Simulation summary

decomposition of SiH₄* to SiH₃* + H* over silicon-terminated Mo₃Si(110) with preadsorbed iodine (6.7 atoms/nm²), in-plane cell area 1.35 nm²
functional: harmonic transition-state theory on rev-vdW-DF2
remark: this method missed its lab check on clean surfaces' barriers; the layer rearranges into a higher form than its reference, and a lower one may exist
log10 of the reverse reaction rate per site in s⁻¹ at unit coverages and 300 °C: 9.1
base-10 logarithm of the reaction probability per incident gas molecule at 300 °C, if not blocked by the layer: -8.6

TaB₂ (P6/mmm, #191), interstitial Ge
functional: RPBE on r2SCAN geometries
remark: not checked against measurements; it pushes an atom of B off its site
dissolution energy of Ge, referenced to bulk Ge: 9.49 eV

amorphous GeSe2, one Ne atom, at one cell's bottleneck, centred 2.06 Å from the nearest atom of the undisturbed glass, closest contact Ne to Se 2.75 Å
functional: PBE0-D3(BJ) on r2SCAN+rVV10 geometries
remark: not checked against measurements; a learned potential made the glass; the top is approximate, as no saddle converged
E_TS − E_gas for permeation (TS: highest point of the easiest path through the glass, gas: free-gas reference state): 0.55 eV
energy barrier for diffusion along the easiest path through the glass (highest point minus lowest-energy site): 0.61 eV

siloxane-bridged α-quartz SiO₂(0001), bare, surface Si atom (bonded to 3 O, and to N of the adsorbate; 0.1 Å below the adsorbate-free surface's top heavy atom) beside the adsorbed product of the step SiMe3(NMe2) → SiMe3* + NMe2*, at a coverage of 0.70/nm²
functional: r2SCAN on r2SCAN+rVV10 geometries
remark: the product may have lower forms
atoms-in-molecules (AIM) charge on Si in the ground state: 3.15 e
Bader charge on core-ionised Si, counting the hole's positive charge: 3.23 e

initially clean monoclinic WO₃(001) with 3.7 HBr per nm² adsorbed, reaction HBr(g) → HBr(surface, split or whole), surface area of 1.08 nm² per cell
functional: rev-vdW-DF2//r2SCAN+rVV10
remark: not checked against measurements
mean reaction energy between zero coverage and this coverage: -0.81 eV
average reaction energy from 2.8 per nm² to this coverage: -0.81 eV

the reaction IrCp(CO)2* → Ir(cyclo[CCHCHCHCH])(CO)2* + H* on Ir(111) precovered with 5.0 O per nm², 1.61 nm² cell
functional: rev-vdW-DF2
remark: this method missed its lab check on clean surfaces' barriers
E_TS − E(gas-phase reactant): -2.27 eV
coverage-induced shift of the transition-state energy from its clean-surface value, both relative to the gas phase: 0.59 eV

MoOCl₃ on the (110) surface of molybdenum precovered with 10.7 silicon atoms per nm², in-plane cell area 1.12 nm²
functional: RPBE//rev-vdW-DF2
remark: the same calculation in rev-vdW-DF2 missed its lab check on clean surfaces; the surface itself rearranges; an adsorbed state may be short-lived; it may split as it lands
coverage-induced change in adsorption energy from the clean surface (positive if weaker): 2.53 eV

BPSG (Si₂₈B₆P₄O₇₅ model, Si:B:P = 14:3:2), reaction P=O + HCl → P(Cl)-OH of one molecule with one P=O bond, selected typical bond: 1.45 Å, bonds from target P to O: 1.45, 1.57, 1.57 and 1.58 Å, coordination of the double-bond O: 1 P
functional: r2SCAN on r2SCAN+rVV10 geometries
remark: the same calculation in r2SCAN+rVV10 missed its lab check on reaction energies; the glass is a bond-switching model
reaction energy relative to the gas-phase molecule and the pristine glass (negative = exothermic): 1.07 eV